First-principles data

We ran PET-OMat-S (machine-learned potential) on FeAs2 [Pnnm] and found that its lowest zone-center optical phonon frequency (negative if imaginary) is 123.2 cm⁻¹. We ran EAM (force field) on Fe3Co2Ni7 [Pmmm] (-2% biaxial strain in the (001) plane) and found that its strain energy is 4.592 meV per atom and its avg. in-plane stress (+ = tension) is -3.525 GPa. We ran MACE-MPA-0+D3(BJ) (machine-learned potential) on ZnSnO2 [P4mm, #99] and found that its mean atomic volume is 16.5 Å³ per atom. We ran HSE06@PBE on ordered LiBr0.75Cl0.25 [Pm-3m, #221] (under +1.12% shear between [001] and [110]) and found that its calculated Eg is 6.29 eV. When Sn2Ge5C [P3m1] is calculated with MACE-MPA-0 (machine-learned potential), the mean atomic volume is 23.0 Å³ per atom. We ran PBE on Ce2ZrO6 [P-3m1, #164] ((0001) biaxial strain, ε = +0.8%) and found that its lattice constant a is 3.831 Å, its c-axis lattice parameter is 9.110 Å, its density is 6.704 g/cm^3, its average distance from each atom to its closest neighbor is 2.265 Å, its shortest O–X distance (X in the first shell) is 2.144 Å and its longest O–neighbour distance in the first coordination sphere is 2.735 Å. When RuCo3 [R-3m, #166] ((0001) biaxial strain, ε = -3%) is calculated with rSCAN, the density of states within about 0.2 eV of the Fermi energy is 1.074 states/eV per atom, the mean Fermi velocity ⟨vF⟩ is 3.479 10⁵ m/s, the electron spin polarization in an energy window around EF is -28.46 % and the highest spin moment of any atom is 1.857 Bohr magnetons. We ran GFN1-xTB (tight binding) on Pb8SeTe7 [C2/m] and found that its K0 is 94 GPa. When 24R-silicon carbide (uniaxial [0001] strain of +1.5%) is calculated with Tersoff (force field), the strain energy is 3.428 meV per atom and the uniaxial stress (+ tensile, − compressive) is 7.424 GPa. When ordered Sc0.5In0.5N [C2/m, #12] ((001) biaxial strain, ε = +1.5%) is calculated with r2SCAN, the me* is 0.19 m_e. When Au3PS4 [Pmn21, #31] (using the Ag3PS4 cell parameters) is calculated with LAK, the harmonic average of the effective mass of holes over crystal directions is 0.820 m_e. When ordered Ge0.5Si0.5O2 [P63, #173] is calculated with GW (G₀W₀@PBE), the calculated direct gap Eg,dir is 7.497 eV. We ran PBEsol on GeSi2N4 [Pm, #6] ((001) biaxial strain, ε = +1.2%) and found that its mean atomic volume is 11.2 Å³ per atom. When TiCoNi2Al2 [Amm2] is calculated with MACE-MPA-0 (machine-learned potential), the K0 is 158 GPa. When bismuth niobate (BiNbO4) [Cmmm, #65] (at 12 GPa) is calculated with PBEsol, the lattice constant a is 7.035 Å, the unit cell dimension b is 7.051 Å, the c-axis lattice parameter is 3.167 Å, the density is 7.736 g/cm^3, the average distance from each atom to its closest neighbor is 2.001 Å and the shortest O–X distance (X in the first shell) is 1.903 Å. In experiments on BiNbO4 (phase not stated) at ambient pressure, the density is 7.297 g/cm³ (from XRD lattice parameters). When tantalum arsenide (TaAs) [I41md, #109] ((001) biaxial strain, ε = -2.25%) is calculated with LDA, the mean atomic volume is 16.4 Å³ per atom. When TiCuAl2 [Imm2, #44] is calculated with r2SCAN, the density of states within about 0.2 eV of the Fermi energy is 0.791 states/eV per atom and the mean Fermi velocity ⟨vF⟩ is 3.525 10⁵ m/s. We ran PBE on ordered Cd0.5Zn0.5Se [P-4m2, #115] and found that its K0 is 50 GPa. We ran PBE0 on TlInClBr [P4mm, #99] (uniaxial [001] strain of +1%) and found that its calculated Eg is 3.10 eV. When ordered Ga0.8Al0.2Sb [I-4, #82] is calculated with PET-MAD-S 1.6+D3(BJ) (machine-learned potential), the stiffness matrix element C44 is 37.10 GPa, the Voigt-Reuss-Hill Poisson ratio ν_VRH is 0.270, the Vickers hardness (empirical model) is 4.236 GPa, the longitudinal wave speed cL in a polycrystal is 4.091 km s⁻¹, the transverse wave speed cT in a polycrystalline solid is 2.296 km s⁻¹ and the θD from the mean sound velocity is 248.9 K. When Li8Eu7Sn10 [Cmmm, #65] is calculated with PBE+U, the mean atomic volume is 27.1 Å³ per atom. When CoCu [P-6m2, #187] (uniaxial [11-20] strain of -1.6%) is calculated with PBEsol, the mean atomic volume is 10.8 Å³ per atom. When Lu3PbS4 [Pm-3m] is calculated with r2SCAN, the mean atomic volume is 21.1 Å³ per atom. When In2GaAlN4 [Cm] is calculated with PBE, the me* is 0.11 m_e.